aluminium nitride, Ge replacing Al next to Ca replacing Al, in its lowest form at each charge | r2SCAN meta-GGA (remark: not checked against measurements) | lowest principal value of the elastic dipole (positive if it expands the crystal) (charge 0) 14.1 eV | middle principal value of the elastic dipole (positive if it expands the crystal) (charge 0) 17.6 eV | highest principal value of the elastic dipole (positive if it expands the crystal) (charge 0) 19.2 eV
monoclinic zirconium(IV) oxide (P21/c), O vacancy next to Ca replacing Zr, in its lowest form at each charge | DD-r2SCAN (remark: not checked against measurements) | lowest principal value of the elastic dipole (positive if it expands the crystal) (charge 0) 5.5 eV | middle principal value of the elastic dipole (positive if it expands the crystal) (charge 0) 6.5 eV | highest principal value of the elastic dipole (positive if it expands the crystal) (charge 0) 7.3 eV
argutite (germanium(IV) oxide), Cr replacing Ge, in its lowest form at each charge | DD-r2SCAN (remark: the supercell may bias an open shell's anisotropy; not checked against measurements) | lowest principal value of the elastic dipole (positive if it expands the crystal) (charge 0) 0.0 eV | middle principal value of the elastic dipole (positive if it expands the crystal) (charge 0) 0.4 eV | highest principal value of the elastic dipole (positive if it expands the crystal) (charge 0) 2.8 eV
α-aluminum(III) oxide (R-3c), Mg replacing Al next to C replacing O, in its lowest form at each charge | DD-r2SCAN (remark: the supercell may bias an open shell's anisotropy; not checked against measurements) | lowest principal value of the elastic dipole (positive if it expands the crystal) (charge -1, Fermi level at the valence band top) 10.0 eV | middle principal value of the elastic dipole (positive if it expands the crystal) (charge -1, Fermi level at the valence band top) 16.3 eV | highest principal value of the elastic dipole (positive if it expands the crystal) (charge -1, Fermi level at the valence band top) 25.4 eV
monoclinic HfO2 (P21/c), Nb on Hf's site next to S on O's site, in its lowest form at each charge | HSE06 hybrid DFT (remark: the supercell may bias an open shell's anisotropy; not checked against measurements) | lowest principal value of the elastic dipole (positive if it expands the crystal) (charge 0) -3.9 eV | middle principal value of the elastic dipole (positive if it expands the crystal) (charge 0) 4.6 eV | highest principal value of the elastic dipole (positive if it expands the crystal) (charge 0) 19.7 eV
gallium monophosphide, Au interstitial defect, in the lowest form on its migration path | r2SCAN meta-GGA (remark: a rival form or path lies close; not checked against measurements) | lowest principal value of the elastic dipole (positive if it expands the crystal) (charge -1, Fermi level at the valence band top) 9.8 eV | middle principal value of the elastic dipole (positive if it expands the crystal) (charge -1, Fermi level at the valence band top) 10.7 eV | highest principal value of the elastic dipole (positive if it expands the crystal) (charge -1, Fermi level at the valence band top) 17.7 eV
4H-SiC (P63mc), P on Si's site next to Sc on Si's site, in its lowest form at each charge | HSE06 hybrid DFT (remark: not checked against measurements) | lowest principal value of the elastic dipole (positive if it expands the crystal) (charge +1, Fermi level at the valence band top) 1.7 eV | middle principal value of the elastic dipole (positive if it expands the crystal) (charge +1, Fermi level at the valence band top) 11.1 eV | highest principal value of the elastic dipole (positive if it expands the crystal) (charge +1, Fermi level at the valence band top) 15.0 eV
elemental silicon, Se at a substitutional site next to As at a substitutional site, in its lowest form at each charge | HSE06 hybrid DFT | lowest principal value of the elastic dipole (positive if it expands the crystal) (charge 0) 1.4 eV | middle principal value of the elastic dipole (positive if it expands the crystal) (charge 0) 1.4 eV | highest principal value of the elastic dipole (positive if it expands the crystal) (charge 0) 10.7 eV
wurtzite GaN (P63mc), Mg on Ga's site next to Mg on Ga's site, in its lowest form at each charge | r2SCAN meta-GGA (remark: the pair may not be bound; not checked against measurements) | lowest principal value of the elastic dipole (positive if it expands the crystal) (charge -2, Fermi level at the valence band top) 6.7 eV | middle principal value of the elastic dipole (positive if it expands the crystal) (charge -2, Fermi level at the valence band top) 6.9 eV | highest principal value of the elastic dipole (positive if it expands the crystal) (charge -2, Fermi level at the valence band top) 9.8 eV
α-quartz silicon(IV) oxide (P3221), S replacing O next to S replacing O, in its lowest form at each charge | r2SCAN meta-GGA (remark: depends on the cell's size; not checked against measurements) | lowest principal value of the elastic dipole (positive if it expands the crystal) (charge +2, Fermi level at the valence band top) -3.5 eV | middle principal value of the elastic dipole (positive if it expands the crystal) (charge +2, Fermi level at the valence band top) 2.5 eV | highest principal value of the elastic dipole (positive if it expands the crystal) (charge +2, Fermi level at the valence band top) 12.0 eV